DFT results

We ran r²SCAN with the gap of HSE06, with independent particles on WSe$_{2}$ (space group P6$_{3}$/mmc, #194) and found that its highest principal long-wave refractive index is 3.71 and its energy of the single oscillator that stands for its dispersion is 4.0 eV.
We ran a fit to the RPA's screening (on r²SCAN's bands) on SrThAsP (space group F-43m) and found that its inverse range of the screening is 1.24 Å⁻¹.
When VTi$_{3}$Pb$_{4}$O$_{12}$ (space group I4mm, #107) is calculated with r²SCAN, at 0 K, by one route, the spontaneous polarisation is 127.1 μC/cm².
When MgLa$_{2}$NS$_{2}$ (space group P-3m1, #164) is calculated with r²SCAN+rVV10, for the best-conducting or the mean polarisation (remark: above a zero of ε1 at 1.46 eV that is too damped to count), the energy of the lowest plasmon for the best-conducting or the mean polarisation is 13.56 eV.
We ran GGA-PBEsol on Ba2Ti6O (space group P-3m1) and found that its formation energy is -0.02 eV per atom.
We ran HSE06 hybrid DFT on Na2LaAg(BO3)2 (space group P21/c) and found that its calculated least direct gap is 4.00 eV, its density is 4.38 g/cm³ and its energy above competing phases is 16 meV/atom.
We ran Boltzmann equation in r²SCAN+U on LiTlFe4O8 (space group F-43m) (temperature: 300, grain: 50) and found that its mean width of the phonons, as a share of their frequency, at 300 K by the Boltzmann equation in r2SCAN+U is 1.85 % and its share of the lattice thermal conductivity that is tunnelling between modes at 300 K by the Boltzmann equation in r2SCAN+U is 6.66 %.
When RbBaTiNbO6 (space group R3m) is calculated with r2SCAN meta-GGA, the formation energy is -3.04 eV per atom.
When Nb2AlB6 (space group P6/mmm) is calculated with r2SCAN meta-GGA, the phonon-limited resistivity at 300 K is 17.1 μΩ cm.
We ran G₀W₀@r²SCAN (with r²SCAN's spin-orbit coupling added) on ThTe$_{2}$O$_{6}$ (space group Pbcn, #60) and found that its calculated least direct gap by G0W0 with spin-orbit coupling is 4.74 eV and its calculated excess of the least direct gap over the band gap by G0W0 with spin-orbit coupling is 0.28 eV.
We ran r2SCAN meta-GGA on the (02-21) surface plane of IrSc$_{2}$Ba$_{3}$O$_{9}$ (space group P-3m1, #164) and found that its surface energy is 1.32 J/m².
When SnTi$_{2}$SrO$_{6}$ (space group I4mm, #107) is calculated with HSE06 hybrid DFT, the calculated band gap is 2.11 eV.
When RbSnBi (space group Pnma) is calculated with r2SCAN meta-GGA, the bulk modulus is 10 GPa.
We ran optB86b-vdW on LiAl5 (space group Cmcm) and found that its magnetic moment is 0.00 μB per atom.
We ran r2SCAN meta-GGA on Cs$_{3}$PO$_{4}$ (space group Pnma, #62) and found that its volume is 21.9 Å³ per atom.
We ran GGA-PBEsol on V$_{3}$P$_{2}$S (space group P6$_{3}$/mmc, #194) and found that its volume is 12.8 Å³ per atom.
We ran r²SCAN+rVV10 on perovskite HfSrS$_{3}$ (gap: HSE06, wavelength: 248, thickness: 500) and found that its calculated Kane energy of the transition across the least direct gap is 1.38 eV.
We ran Boltzmann equation in r²SCAN on Sn$_{3}$HfO$_{8}$ (space group Cmmm, #65) (temperature: 300) and found that its mean lattice thermal conductivity at 300 K by the Boltzmann equation in r2SCAN is 29.59 W/(m K), its lattice thermal conductivity in r2SCAN at 300 K in the worst direction is 25.1 W/(m K), its ratio of the best direction's lattice thermal conductivity to the worst's at 300 K by the Boltzmann equation in r2SCAN is 1.46, its mean width of the phonons, as a share of their frequency, at 300 K by the Boltzmann equation in r2SCAN is 0.88 % and its share of the lattice thermal conductivity that is tunnelling between modes at 300 K by the Boltzmann equation in r2SCAN is 1.16 %.
We ran r²SCAN+rVV10 on the (102) surface of NaMg2BiSe (space group P21/c) and found that its surface energy is 0.44 J/m².
When Be$_{2}$TeSe (space group I-42d, #122) is calculated with HSE06+D3, the magnetic moment is 0.00 μB per atom.
When Rb$_{3}$As$_{9}$P$_{2}$ (space group Pbcn, #60) is calculated with r2SCAN meta-GGA, the electronic permittivity by r2SCAN is 5.24.
We ran r2SCAN meta-GGA on NiAcGe$_{3}$ (space group I4mm, #107) and found that its phonon-limited resistivity at 300 K along the best direction in r2SCAN is 10.66 μΩ cm, its ratio of the highest to the lowest resistivity by direction in r2SCAN is 3.56, its phonon-limited resistivity at 77 K by Ziman's formula in r2SCAN is 2.31 μΩ cm, its rise of the phonon-limited resistivity with temperature at 300 K in r2SCAN is 0.358 % per K, its Drude lifetime of the electrons at 300 K in r2SCAN is 15.7 fs and its plasma energy in r2SCAN is 4.71 eV.
When the (105) surface plane of Ga$_{14}$Au$_{8}$K (space group I4/mmm, #139) is calculated with r²SCAN+rVV10, the surface energy is 0.96 J/m².
We ran r2SCAN meta-GGA on LiAl₂AsS₂ (space group I4̄m2, #119) (temperature: 300) and found that its lattice thermal conductivity along c at 300 K by the Boltzmann equation in r2SCAN is 12.44 W/(m K).
When the (021) surface of Ti2NbN4 (space group Cmmm) is calculated with GGA-PBEsol, the surface energy is 1.27 J/m².
When TcReO$_{6}$ (space group P4/mmm, #123) is calculated with r2SCAN meta-GGA, the formation energy is -1.63 eV per atom.
We ran r²SCAN+rVV10 on AgBiSnSeS2 (space group P3m1) and found that its magnetic moment is 0.00 μB per atom.
When GaHg$_{4}$Tl$_{2}$Cl$_{9}$ (space group P-1, #2) is calculated with HSEsol, the formation energy is -0.90 eV per atom.
We ran Boltzmann equation in PET-OMat, on a structure that the potential relaxed and DFT didn't on MgVO2 (space group P4/mmm) (temperature: 300) and found that its mean lattice thermal conductivity at 300 K by the Boltzmann equation in a learned potential is 25.80 W/(m K), its lattice thermal conductivity in its best direction at 300 K by the Boltzmann equation in a learned potential is 27.00 W/(m K), its lattice thermal conductivity in its worst direction at 300 K by the Boltzmann equation in a learned potential is 23.39 W/(m K), its ratio of the best direction's lattice thermal conductivity to the worst's at 300 K by the Boltzmann equation in a learned potential is 1.15, its mean lattice thermal conductivity with one isotope of each element at 300 K by the Boltzmann equation in a learned potential is 26.53 W/(m K) and its mean width of the phonons, as a share of their frequency, at 300 K by the Boltzmann equation in a learned potential is 1.14 %.
When the (11-20) surface plane of Ga$_{4}$MgLi$_{2}$ (space group P6$_{3}$/mmc, #194) is calculated with r2SCAN meta-GGA, the surface energy is 0.78 J/m².
We ran r2SCAN meta-GGA on WFeN$_{2}$ (space group P6$_{3}$/mmc, #194) and found that its volume is 9.8 Å³ per atom.
When CuPtY (space group Pnma, #62) is calculated with MS2, the density is 10.49 g/cm³ and the states at Fermi level is 0.48 per eV per atom.